Simulation summary

| formula | case | method | remark | result |
|---|---|---|---|---|
| amorphous In-Ga-Zn oxide (In:Ga:Zn = 3:1:2) | O atom (bonded to 2 In and 1 Ga at 1.82 to 2.10 Å), defect-free, quenched sample 2 | r2SCAN | such values missed their lab check; a learned potential made the glass | ¹⁷O QCC (C_Q) 4.66 MHz; EFG tensor asymmetry 0.31 |
| amorphous In-Ga-Zn oxide (In:Ga:Zn = 5:1:6) | O atom (bonded to 1 In and 3 Zn at 1.97 to 2.13 Å), defect-free, quenched sample 4 | HSE06 on r2SCAN geometries | such values missed their lab check; a learned potential made the glass | ¹⁷O QCC (C_Q) 3.11 MHz |